Na4AgCl5 in C2/m, No. 12, Se incorporated on the Cl sublattice (site 2 of 3), 1 in 15; r2SCAN; substitution energy E_sub 3.46 eV
ZrSe5 in Cmcm, No. 63; r²SCAN+D3(BJ); volume per atom 26.2 Å³ per atom
CaY2HfAs4 in P2/m, No. 10, neutral As vacancy (next to 2 Ca, 1 Hf and 3 Y), 32-atom cell; AM05; DOS near E_F (about ±0.4 eV) 0.246 states/eV per atom
La6P5S in C2/m, Hf substituting for La (site 2 of 2), 1 in 18; PET-MAD-S 1.6 (machine-learned potential); substitution energy E_sub 1.78 eV
Sr3Bi2Se6 in R-3m, No. 166, Ge incorporated on the Bi sublattice, 1 in 6; HSE06+D3(BJ); computed electronic gap between occupied and empty levels 0.701 eV; total magnetization of the cell 1 μ_B; largest single-site spin moment (m_max) 0.219 μ_B
ScZr2N3(10-10) surface in P-3m1, No. 164, 8.3 Å film; PBEsol; DOS near E_F (about ±0.2 eV) 0.442 states/eV per atom
ScAs3S6 in P21/m, No. 11, P incorporated on the S sublattice (site 2 of 6), 1 in 24; PBE0-1/3; computed widest gap in the density of states around E_F 1.948 eV; computed electronic gap between occupied and empty levels 1.948 eV; total magnetization of the cell 1 μ_B; largest single-site spin moment (m_max) 0.343 μ_B
La3NPSb(001) surface in P21/m, No. 11, 9.2 Å film; SevenNet-l3i5 (machine-learned potential); γ_surf 0.57 J/m2